Computed values

According to r2SCAN+rVV10, Li4SrP2 (R-3m) has a calculated band gap of 1.3 eV.
At the r2SCAN level, HfMoC2 (R-3m) shows a net magnetic moment of 0.0 μB per atom.
At the r2SCAN level, ZrRhSi (Pnma) shows a density of 7.69 g/cm³, an energy above competing phases of -81 meV/atom, a cohesive energy of 6.43 eV/atom and a states at Fermi level of 0.61 per eV per atom.
According to r2SCAN, Y3InBr3 (Pm-3m) has a resistivity at 300 K of 38 μΩ cm.
At the r2SCAN+rVV10 level, BaAg2As4 (I4/mmm) shows a net magnetic moment of 0.0 μB per atom.
At the r2SCAN level, K2PdBrF3 (Amm2) shows a net magnetic moment of 0.0 μB per atom.
At the HSE06 level, ordered K0.5Na2.5As (R-3m) shows a calculated band gap of 1.0 eV.
At the PBEsol level, Mg2PtP (P63/mmc) shows a volume of 17 Å³ per atom.
At the HSE06 level, cubic perovskite potassium magnesium fluoride shows a calculated least direct gap of 9.76 eV, a density of 3.11 g/cm³ and an energy above competing phases of -18 meV/atom. Experimentally, it has a density of 3.15 g/cm³ (perovskite, single crystal, 293 K, bulk density).
According to r2SCAN+rVV10, Mo2S3 (P21/m) has a highest plasma frequency of any direction of 4.64 eV and a difference between the highest and the lowest plasma frequency of 3.62 eV.
At the r2SCAN+D4, from the optical spectrum level, YGeTe4 (Cmcm) shows a plasma energy of the free electrons of 4.97 eV.
At the HSE06 level, Zr2HS3Br3 (Cm) shows a calculated band gap of 2.5 eV.
At the r2SCAN level, arsenopyrite-type RuSbTe shows a density-of-states mass of the electrons of 3.65 mₑ, an electron mass in the lightest direction in r2SCAN of 1.92 mₑ, an electron mass in the heaviest direction in r2SCAN of 2.95 mₑ, an electrons' distance to the next band at their edge of 0.72 eV, a density-of-states mass of the holes of 1.48 mₑ and a hole mass in the lightest direction of 0.83 mₑ.
According to crystal optics for second-harmonic generation (r2SCAN's bands, shifted to HSE06's gap), NaLiV2O6 (R3) (wavelength: 1064) has a walk-off of the best phase-matched direction at 1064 nm of 8.1 degrees, a birefringence at 1064 nm of 0.270 and a shortest phase-matched harmonic of 349 nm.
At the optB86b-vdW level, BiAlTe (R-3m) shows a formation energy of -0.2 eV per atom.
According to PBEsol, quasi-harmonic to first order, LuFe2B6 (Immm) has a mean linear thermal expansion at 300 K by PBEsol of 6.3 10⁻⁶/K, a mean linear thermal expansion from 300 to 1000 K by PBEsol of 8.2 10⁻⁶/K, a mean Grüneisen parameter at 300 K by PBEsol of 1.45 and a thermal pressure coefficient at 300 K by PBEsol of 4.66 MPa/K.
According to HSE06+D3, ordered W0.5Mo0.5S2 (P-6m2) has a net magnetic moment of 0.0 μB per atom.
At the r2SCAN level, K2RhGaH6 (Fm-3m) shows a hole mass in the heaviest direction of 0.11 mₑ, a holes' distance to the next band at their edge of 1.79 eV, an electrons' least distance to the next band, among the states near their edge of 0.00 eV, a holes' least distance to the next band, among the states near their edge of 1.69 eV and a complexity factor of the electrons of 68.0.
At the r2SCAN level, Zn2Ti3O8 (C2/m) shows a volume of 11 Å³ per atom.
At the r2SCAN+rVV10 level, LiIn3P2S2 (P-4m2) shows a formation energy of -0.7 eV per atom.
According to r2SCAN, MgCdIn4Se8 (F-43m) has a volume of 26 Å³ per atom.
At the HSE06 level, Rb2Cu2SnTe4 (Fmm2) shows a net magnetic moment of 0.0 μB per atom.
At the r2SCAN level, Si3O4NF (Cm) shows a volume of 13 Å³ per atom.
According to PBEsol, Ca2PdPt2 (Immm) has a density of 9.37 g/cm³ and a states at Fermi level of 0.38 per eV per atom.